Computed values

crystal; system; theory; remark; result
bare, unpassivated (101) surface of the anatase polymorph of TiO₂; "surface Ti atom (bonded to 5 O and H; 0.9 Å below the adsorbate-free surface's top heavy atom) beside intact adsorbed trisilylamine, adsorbate coverage of 0.86 per nm²"; HSE06 ΔSCF on r²SCAN+rVV10 geometries; "its lab check passed, but had no case like this; its calibration, in a metal, may not carry over; at best metastable, as a reacted form is lower; less sure, as electrons probably drifted into a level that the hole pulls down; less sure for a transition metal in a compound"; Ti 2p3/2 core-level binding energy (CLBE, from the surface's pre-adsorption vacuum level, aligned to one measured peak) 463.49 eV
pristine TiN(100); "surface Ti atom (bonded to 5 N, and to S of the adsorbate; 0.1 Å below the adsorbate-free surface's top heavy atom) beside intact adsorbed SO2, adsorbate coverage of 0.86 per nm²"; r²SCAN ΔSCF on r²SCAN+rVV10 geometries; "its lab check passed, but had no case like this; its calibration, in a metal, may not carry over"; Ti 2p3/2 core-level binding energy (CLBE, Fermi-level reference, aligned to one measured peak) 454.79 eV